First-principles data

Crystal  Space group  Case  Theory  Remark  Result  measured
ordered Hf0.5Ti0.5N  P63/mmc  (11-20)-oriented surface, 6.1 Å film  r²SCAN+SOC  -  work function 3.47 eV  -
Cr2FeGaN  P4/mmm  neutral Cr-on-Fe antisite, 30-atom cell  HSE06  doubtful: the result may owe much to the strain of another method's geometry  density of states within about 0.4 eV of the Fermi level 0.241 states/eV per atom; spin polarisation near the Fermi level -26.64 %  -
B2 O6 Ra1 Sn1  R-3  neutral V_Sn defect, 40-atom cell  r²SCAN+SOC  doubtful: the cell's symmetry or starting geometry may have kept it from a lower structure  theoretical gap between filled and empty levels 0.000 eV  -
C3 Cr2 Ta2  P-1  -  LDA  -  density of states within about 0.4 eV of the Fermi level 0.503 states/eV per atom  -
Cu1 Rb2 S4 Ta1  Fddd  (100)-oriented surface, 6.9 Å film  r2SCAN  -  work function 3.76 eV  -
titanium monotelluride (TiTe)  P4/nmm  neutral Ti_Te defect, 32-atom cell, Ti-rich  r2SCAN  doubtful: it includes the strain energy of another functional's geometry  formation energy 1.16 eV  -
Ta5 W3  Im-3m  -  EAM (force field)  -  bulk modulus 229 GPa  -
Ba6 In1 Mg2  Fmmm  (100)-oriented surface, 12.1 Å film  r²SCAN+SOC  doubtful: it includes the strain energy of another functional's geometry  surface energy 0.38 J/m²  -
orthorhombic perovskite yttrium scandate  -  (001)-oriented surface, 5.4 Å film  r2SCAN  -  electron affinity 2.18 eV  -
Ge2 Ru3 Sc3 Si1  P-62m  -  SevenNet-0 (machine-learned potential)  -  lowest optical phonon at the zone centre (negative if imaginary) 83.96 cm⁻¹  -
MAX-phase Ta2GaC  -  Sc_Ta defect, 1 in 16  PBEsol  -  substitution energy -0.65 eV  -
Cs2 H6 Si1  Fm-3m  neutral V_Cs defect, 36-atom cell  r2SCAN  -  mean outward shift of the defect site's first shell of neighbours 0.073 Å; largest shift of a host atom 0.080 Å  -
Y2VAsO8  I-4m2  neutral O interstitial, 36-atom cell  HSE06  -  theoretical widest gap near the Fermi level 4.561 eV; theoretical gap between filled and empty levels 4.561 eV  -
Mg3 Mo1 O6  R3  -  DD-r²SCANH  -  theoretical widest gap near the Fermi level 4.733 eV; theoretical gap between filled and empty levels 4.733 eV  -
indium oxide (In2O3)  R-3  (11-20)-oriented surface, 5.5 Å film  HSE06  -  theoretical band gap 2.57 eV  bulk In2O3 (bixbyite, Ia-3): band gap 2.9 eV
Cu1 Ge2 Mg3 Y3  P-62m  neutral H_i defect, 27-atom cell, from the pure elements  PBEsol  -  formation energy -0.35 eV  -